{"formula": "hydroxylated bixbyite In2O3(111) with 3.4 bridging OH/nm²", "case": "reaction O-H* + O-InMe(dmp)* → (O)2In(dmp)* + CH4 (later ligand exchange; following O-H* + InMe2(dmp) → O-InMe(dmp)* + CH4; the grafted In is bonded to one O and one OH of the surface; dmp = 3-dimethylaminopropyl), 1.78 nm² cell", "xc": "rev-vdW-DF2//r2SCAN+rVV10", "remark": "not checked against measurements", "reaction energy (to the separated products, at the best site found) [eV]": 0.21}